First-principles data

Calculations on CaTbCuSe3 [No. 63] with r2SCAN meta-GGA yield a m_e* (DOS) of 0.89 m_0, a CB effective density of states at 300 K of 2.1e+19 cm^-3, a spacing of the two lowest CBs of 0.32 eV, an effective mass (holes) of 0.89 m_0, a hole DOS effective mass of 1.1 m_0 and a valence band effective density of states N_v at 300 K of 2.9e+19 cm^-3.
Calculations on hexagonal rubidium magnesium trifluoride [No. 194] with r2SCAN meta-GGA yield a Rb 4p electron count per atom (filled states) of 6.0, a Rb 4p-band center vs. VBM (occupied states) of -6.58 eV, a F 2p electron count per atom (filled states) of 5.8 and a F 2p-band center vs. VBM (occupied states) of -1.20 eV.
With r2SCAN meta-GGA, we obtain for Ba8Sr6Ir [No. 148] a total magnetic moment per atom of 0.07 μB per atom.
With r2SCAN meta-GGA, we obtain for Ag3ZnSn [No. 11] a density of states at the Fermi energy of 0.30 per eV per atom.
With r2SCAN+rVV10, we obtain for Ba3CaU2S9 [P-3m1] a mean atoms-in-molecules (AIM) basin volume for Ba of 30.1 Å3, a mean atoms-in-molecules (AIM) basin volume for Ca of 11.8 Å3, a mean atoms-in-molecules (AIM) basin volume for U of 17.5 Å3 and a mean atoms-in-molecules (AIM) basin volume for S of 31.4 Å3.
With r2SCAN shifted to the HSE06 gap, we obtain for BaMgB2O5 [C2] a principal index of refraction at λ = 589 nm with vibration direction 39° from c of 1.60, an index of refraction along b at a wavelength of 589 nm of 1.66 and a refractive index at 589 nm in a direction 31° from the a axis of 1.67.
With r2SCAN meta-GGA, we obtain for Ba2Au3Ga4Si [No. 115] an unscreened Drude plasma frequency ħω_p of 4.04 eV, a lowest of the three principal unscreened plasma energies of 2.30 eV, a lowest plasmon energy of 11.49 eV, a −ε′/ε″ (633 nm) of 0.38, a fraction of incident sunlight absorbed by an opaque specimen of 37 % and a luminous transmittance of a 10 nm thick film of 27 %.
With r2SCAN meta-GGA, we obtain for La2Ir2AsPO2 [No. 99] a La 5d electron count per atom (filled states) of 1.4, a DOS-weighted average of E − E_F over occupied La 5d states of -4.58 eV, a La 4f electron count per atom (filled states) of 0.2, a DOS-weighted average of E − E_F over occupied La 4f states of -3.60 eV, an Ir 5d electron count per atom (filled states) of 7.8 and a DOS-weighted average of E − E_F over occupied Ir 5d states of -4.04 eV.
With r2SCAN+U, we obtain for Ba2CuAmO6 [No. 87] a nearest-neighbour bond length d(Cu–O) of 1.96 Å, a nearest-neighbour bond length d(Am–O) of 1.98 Å and a nearest-neighbour bond length d(Ba–O) of 2.89 Å.
With r2SCAN+rVV10, we obtain for Ga2TeSeS [No. 9] a K/G of 1.74, a longitudinal wave velocity of 3.45 km/s, a transverse acoustic velocity of 1.97 km/s, an average speed of sound of 2.19 km/s, a Debye temperature θ_D of 219 K and a lower limit of lattice thermal conductivity of 0.46 W m-1 K-1.
With r2SCAN meta-GGA, we obtain for Zr4MnIr3 [No. 139] an ω_p of 3.82 eV, an rms band velocity at the Fermi level of 3.46 ×10⁵ m/s, a ρλ of 12.9 ×10⁻¹⁶ Ω m², a min. plasma freq. of 3.38 eV, a maximum plasma energy ħω_p of 4.02 eV and a ρλ along the most favorable axis of 11.5 ×10⁻¹⁶ Ω m².
With r2SCAN meta-GGA, we obtain for Cu2Hg2SF6 [Fd-3m] a total DOS at the Fermi energy calculated with SOC of 0.29 per eV per atom.
Calculations on Ru3IrGa4 [No. 47] with r2SCAN meta-GGA yield a maximum ρλ over the transport axes of 10.9 ×10⁻¹⁶ Ω m² and a transport spin polarisation of -1 %.
Calculations on ZrTi2Co [Pnma] with r2SCAN meta-GGA yield an ω_p of 1.99 eV, an rms band velocity at the Fermi level of 1.62 ×10⁵ m/s, a ρλ of 22.7 ×10⁻¹⁶ Ω m², a min. plasma freq. of 1.56 eV, a maximum plasma energy ħω_p of 2.45 eV and a ρλ along the most favorable axis of 16.4 ×10⁻¹⁶ Ω m².
Calculations on CaPd2Zn3 [No. 63] with r2SCAN meta-GGA yield an enthalpy of formation of -0.53 eV/atom.
With r2SCAN meta-GGA, we obtain for Cu2SeS [P-4m2] an ε_2^inter(3 eV) of 2.1 and an ε_2^inter(5 eV) of 1.3.